Computed values

Formula; Case; Theory; Remark; Result
α-cristobalite SiO₂(101) with 4.9 single Si-OH groups per nm²; "reaction O-WCl4* + NH3 → O-WCl3(NH2)* + HCl (co-reactant's ligand exchange; following O-H* + WCl5 → O-WCl4* + HCl; the grafted W is bonded to one O and one OH of the surface), lateral cell area of 1.63 nm²"; transition-state theory on HSE06-D3(BJ)//r2SCAN+rVV10; "r2SCAN+rVV10 missed its lab check on barriers; a lower path may exist; the products lie above the transition state; the saddle may be that of another motion"; "log10 k_ads→TS (k in s⁻¹) at 100 °C -4.7; log10 k_ads→TS (k in s⁻¹) at 200 °C -0.6; log10 k_ads→TS (k in s⁻¹) at 300 °C 2.0; log10 k_ads→TS (k in s⁻¹) at 400 °C 3.9"
β-Si₃N₄(0001) with OH and NH coverages of 6.0 and 6.0 nm⁻²; etch step (*N)2(*NH)Si(OH) + H2O(g) + H2O(g) → (*N)(*NH)Si(OH)2 + *NH + H2O(g) (H2O breaking the Si-N back bond (to *N), with a second H2O as the proton's relay), 1.50 nm² slab model; transition-state theory on rev-vdW-DF2//r2SCAN+rVV10; "r2SCAN+rVV10 missed its lab check on barriers; the surface is metastable, as it has a lower form"; "log10 of the elementary-step rate constant in s⁻¹ from the adsorbed state at T = 25 °C -20.8; log10 of the elementary-step rate constant in s⁻¹ from the adsorbed state at T = 250 °C -7.1; log10 of the elementary-step rate constant in s⁻¹ from the adsorbed state at T = 600 °C 0.2"
Ge(100)-(2×1), with one H on each dimer atom; "etch step (*Ge)2GeF2 + HF(g) + HF(g) → (*Ge)GeF3 + *GeH + HF(g) (HF breaking the Ge-Ge back bond, with a second HF as the proton's relay; once the site has reacted with 1 HF), 1.28 nm² cell"; transition-state theory on RPBE//r2SCAN+rVV10; "r2SCAN+rVV10 missed its lab check on barriers; a lower path may exist"; "log10 of the elementary-step rate constant in s⁻¹ from the adsorbed state at T = 25 °C -21.7; log10 of the elementary-step rate constant in s⁻¹ from the adsorbed state at T = 250 °C -6.9"